{"compound": "pharmacolite (CaHAsO4·2H2O)", "observed": "refractive index 1.589 (pharmacolite, monoclinic, at 589 nm)", "method": "r2SCAN and r2SCAN+rVV10", "electronic dielectric constant": 2.61, "vibrational part of the static dielectric constant": 3.87, "index of refraction (n)": 1.62, "refractive index anisotropy (Δn)": 0.016, "below-gap reflectance": 0.055, "electronic polarizability [Å³ per formula unit]": 10.5}
{"compound": "CuCrV4O12", "space_group": "C2", "method": "r2SCAN+U and HSE06", "electronic dielectric constant": 5.24, "vibrational part of the static dielectric constant": 4.64, "index of refraction (n)": 2.29, "refractive index anisotropy (Δn)": 0.153, "below-gap reflectance": 0.154, "electronic polarizability [Å³ per formula unit]": 32.9}
{"compound": "Ag3IrF7", "space_group": "Cm", "method": "PBEsol+U", "electronic dielectric constant": 5.28, "vibrational part of the static dielectric constant": 4.66, "index of refraction (n)": 2.30, "refractive index anisotropy (Δn)": 0.314, "below-gap reflectance": 0.155, "electronic polarizability [Å³ per formula unit]": 22.3}
{"compound": "zirconium titanate (ZrTiO4)", "space_group": "P1", "observed": "ZrTiO4 (Pbcn): refractive index 2.2 (film, at 500 nm)", "method": "HSE06 hybrid DFT", "electronic dielectric constant": 5.09, "index of refraction (n)": 2.26, "refractive index anisotropy (Δn)": 0.128, "below-gap reflectance": 0.149, "electronic polarizability [Å³ per formula unit]": 9.07}
{"compound": "AgBi2SbO6", "space_group": "R3", "method": "r2SCAN meta-GGA", "electronic dielectric constant": 5.51, "vibrational part of the static dielectric constant": 25.4, "index of refraction (n)": 2.35, "refractive index anisotropy (Δn)": 0.086, "below-gap reflectance": 0.162, "electronic polarizability [Å³ per formula unit]": 21.1}
{"compound": "CaSnS3", "space_group": "R-3", "method": "HSE06 hybrid DFT", "electronic dielectric constant": 5.77, "index of refraction (n)": 2.40, "refractive index anisotropy (Δn)": 0.146, "below-gap reflectance": 0.170, "electronic polarizability [Å³ per formula unit]": 17.6}
{"compound": "α-KHF2", "space_group": "I4/mcm", "observed": "refractive index 1.342 (single crystal, at 589 nm, along c)", "method": "r2SCAN meta-GGA", "electronic dielectric constant": 1.88, "vibrational part of the static dielectric constant": 4.25, "index of refraction (n)": 1.37, "refractive index anisotropy (Δn)": 0.022, "below-gap reflectance": 0.024, "electronic polarizability [Å³ per formula unit]": 2.86}
{"compound": "BaLaCuTe2S", "space_group": "Cmcm", "method": "HSE06 hybrid DFT", "electronic dielectric constant": 7.18, "index of refraction (n)": 2.68, "refractive index anisotropy (Δn)": 0.067, "below-gap reflectance": 0.208, "electronic polarizability [Å³ per formula unit]": 28.4}
{"compound": "Cu2C5NH4SCl", "space_group": "Pc", "method": "HSE06 hybrid DFT", "electronic dielectric constant": 3.73, "index of refraction (n)": 1.93, "refractive index anisotropy (Δn)": 0.309, "below-gap reflectance": 0.101, "electronic polarizability [Å³ per formula unit]": 19.7}
{"compound": "Y2Au5F21", "space_group": "P2/c", "method": "HSE06 hybrid DFT", "electronic dielectric constant": 2.51, "index of refraction (n)": 1.58, "refractive index anisotropy (Δn)": 0.069, "below-gap reflectance": 0.051, "electronic polarizability [Å³ per formula unit]": 33.9}
{"compound": "Ba3Sr2CaTe6", "space_group": "C2/m", "method": "HSE06 hybrid DFT", "electronic dielectric constant": 5.42, "index of refraction (n)": 2.33, "refractive index anisotropy (Δn)": 0.009, "below-gap reflectance": 0.159, "electronic polarizability [Å³ per formula unit]": 66.8}
{"compound": "Ag2NiGaF8", "space_group": "P2/m", "method": "HSE06 hybrid DFT", "electronic dielectric constant": 4.27, "index of refraction (n)": 2.07, "refractive index anisotropy (Δn)": 1.244, "below-gap reflectance": 0.121, "electronic polarizability [Å³ per formula unit]": 20.0}
{"compound": "NbS4", "space_group": "C2/c", "method": "HSE06 hybrid DFT", "electronic dielectric constant": 6.63, "index of refraction (n)": 2.57, "refractive index anisotropy (Δn)": 1.044, "below-gap reflectance": 0.194, "electronic polarizability [Å³ per formula unit]": 17.5}
{"compound": "SrPtWO6", "space_group": "P312", "method": "HSE06 hybrid DFT", "electronic dielectric constant": 4.40, "index of refraction (n)": 2.10, "refractive index anisotropy (Δn)": 0.497, "below-gap reflectance": 0.125, "electronic polarizability [Å³ per formula unit]": 16.1}
{"compound": "MnPF", "space_group": "P-1", "method": "HSE06 hybrid DFT", "electronic dielectric constant": 8.67, "index of refraction (n)": 2.94, "refractive index anisotropy (Δn)": 1.883, "below-gap reflectance": 0.243, "electronic polarizability [Å³ per formula unit]": 8.22}
{"compound": "InGa3O6", "space_group": "Cm", "method": "HSE06 hybrid DFT", "electronic dielectric constant": 3.66, "index of refraction (n)": 1.91, "refractive index anisotropy (Δn)": 0.058, "below-gap reflectance": 0.098, "electronic polarizability [Å³ per formula unit]": 13.1}
{"compound": "VSbO4", "space_group": "I41md", "method": "HSE06 hybrid DFT", "electronic dielectric constant": 4.57, "index of refraction (n)": 2.14, "refractive index anisotropy (Δn)": 0.097, "below-gap reflectance": 0.132, "electronic polarizability [Å³ per formula unit]": 8.56}
{"compound": "tantalum oxyphosphate (TaO(PO4))", "space_group": "Cc", "method": "r2SCAN meta-GGA", "electronic dielectric constant": 3.68, "vibrational part of the static dielectric constant": 50.8, "index of refraction (n)": 1.92, "refractive index anisotropy (Δn)": 0.282, "below-gap reflectance": 0.099, "electronic polarizability [Å³ per formula unit]": 10.0}
{"compound": "Ca2GaRhO5", "space_group": "Cmc21", "method": "r2SCAN meta-GGA", "electronic dielectric constant": 4.95, "vibrational part of the static dielectric constant": 9.26, "index of refraction (n)": 2.22, "refractive index anisotropy (Δn)": 0.330, "below-gap reflectance": 0.144, "electronic polarizability [Å³ per formula unit]": 14.3}
{"compound": "tungsten trioxide (WO3)", "space_group": "P63cm", "observed": "WO3 (P21/c): electronic permittivity 5 (300 K), refractive index 2.5 (single crystal, 298 K, mean of principal indices, modified Chaulnes method), size of the birefringence 0.42 (single crystal, 298 K, maximum birefringence, modified Chaulnes method)", "method": "HSE06 hybrid DFT", "electronic dielectric constant": 4.38, "index of refraction (n)": 2.09, "refractive index anisotropy (Δn)": 0.048, "below-gap reflectance": 0.125, "electronic polarizability [Å³ per formula unit]": 7.64}
{"compound": "Sr2(CN2)F2", "space_group": "P-3m1", "method": "HSE06 hybrid DFT", "electronic dielectric constant": 2.49, "index of refraction (n)": 1.58, "refractive index anisotropy (Δn)": 0.181, "below-gap reflectance": 0.050, "electronic polarizability [Å³ per formula unit]": 9.31}
{"compound": "Ca2NbN3", "space_group": "C2/c", "method": "r2SCAN meta-GGA", "remark": "has imaginary modes", "electronic dielectric constant": 6.11, "index of refraction (n)": 2.47, "refractive index anisotropy (Δn)": 0.388, "below-gap reflectance": 0.180, "electronic polarizability [Å³ per formula unit]": 13.9, "highest polar LO phonon frequency [cm⁻¹]": 784}
{"compound": "Sr2InTiS5", "space_group": "Cmc21", "method": "HSE06 hybrid DFT", "electronic dielectric constant": 5.58, "index of refraction (n)": 2.36, "refractive index anisotropy (Δn)": 0.088, "below-gap reflectance": 0.164, "electronic polarizability [Å³ per formula unit]": 30.2}
{"compound": "Sc2(SO3)3", "space_group": "P63/m", "method": "HSE06 hybrid DFT", "electronic dielectric constant": 2.79, "index of refraction (n)": 1.67, "refractive index anisotropy (Δn)": 0.076, "below-gap reflectance": 0.063, "electronic polarizability [Å³ per formula unit]": 19.1}
{"compound": "BaBiO2F", "space_group": "P21/m", "method": "r2SCAN meta-GGA", "electronic dielectric constant": 3.33, "vibrational part of the static dielectric constant": 8.01, "index of refraction (n)": 1.83, "refractive index anisotropy (Δn)": 0.216, "below-gap reflectance": 0.085, "electronic polarizability [Å³ per formula unit]": 11.4}
{"compound": "barium diuranate (BaU2O7)", "space_group": "I41/amd", "method": "HSE06 hybrid DFT", "electronic dielectric constant": 3.90, "index of refraction (n)": 1.97, "refractive index anisotropy (Δn)": 0.265, "below-gap reflectance": 0.107, "electronic polarizability [Å³ per formula unit]": 18.0}
{"compound": "Ca2ZnSb2", "space_group": "Cmc21", "method": "r2SCAN and r2SCAN+rVV10", "electronic dielectric constant": 11.1, "vibrational part of the static dielectric constant": 7.37, "index of refraction (n)": 3.33, "refractive index anisotropy (Δn)": 0.078, "below-gap reflectance": 0.290, "electronic polarizability [Å³ per formula unit]": 25.5}
{"compound": "Ni2FeSbO6", "space_group": "R3", "method": "HSE06 hybrid DFT", "electronic dielectric constant": 4.74, "index of refraction (n)": 2.18, "refractive index anisotropy (Δn)": 0.027, "below-gap reflectance": 0.137, "electronic polarizability [Å³ per formula unit]": 13.9}
{"compound": "ZrGeTeSe3", "space_group": "Cmc21", "method": "r2SCAN and r2SCAN+rVV10", "electronic dielectric constant": 10.3, "vibrational part of the static dielectric constant": 3.52, "index of refraction (n)": 3.21, "refractive index anisotropy (Δn)": 0.610, "below-gap reflectance": 0.276, "electronic polarizability [Å³ per formula unit]": 28.0}
{"compound": "In3Ga2F9", "space_group": "R-3c", "method": "HSE06 hybrid DFT", "electronic dielectric constant": 3.03, "index of refraction (n)": 1.74, "refractive index anisotropy (Δn)": 0.040, "below-gap reflectance": 0.073, "electronic polarizability [Å³ per formula unit]": 22.2}
{"compound": "rubidium tetrathiophosphate (Rb3PS4)", "space_group": "Pnma", "method": "HSE06 hybrid DFT", "electronic dielectric constant": 3.31, "index of refraction (n)": 1.82, "refractive index anisotropy (Δn)": 0.007, "below-gap reflectance": 0.084, "electronic polarizability [Å³ per formula unit]": 24.1}
{"compound": "SrB4S7", "space_group": "Pmn21", "method": "HSE06 hybrid DFT", "electronic dielectric constant": 5.66, "index of refraction (n)": 2.38, "refractive index anisotropy (Δn)": 0.033, "below-gap reflectance": 0.167, "electronic polarizability [Å³ per formula unit]": 28.2}